DFT results

nitrogen on the oxygen site near the Al2O3/Al0.25Ga0.75N(0001) interface, Al0.25Ga0.75N(0001)/a-Al2O3, Ga face, interface 1, 4.7 Å into a-Al2O3, site coordinated by 3 Al / HSE06 hybrid DFT (remark: one site in one model; one charge is only metastable; the glass itself may hold the carrier; includes a wider rearrangement of the stack; this method missed its lab check) / vertical level above valence band of Al0.25Ga0.75N (charge +3 to +2) 1.02 eV / relaxation energy after the vertical transition (charge +3 to +2) 1.54 eV / mass-weighted displacement ΔQ between the charge states (+3/+2) 1.9 amu^½ Å